First-principles data

Calculations on rhombohedral ordered PbZr0.5Ti0.5O3 (space group R3m) with PW91 yield a computed band gap of 2.5 eV.